1. rhombohedral bismuth telluride, Si substitutional on Bi: r²SCAN+rVV10 distance from the Si atom to its nearest neighbour, Te (charge +1) 2.58 Å, displacement of the Si atom from the lattice site (charge +1) 0.77 Å, distance from the Si atom to its nearest neighbour, Te (charge -1) 2.77 Å, displacement of the Si atom from the lattice site (charge -1) 0.06 Å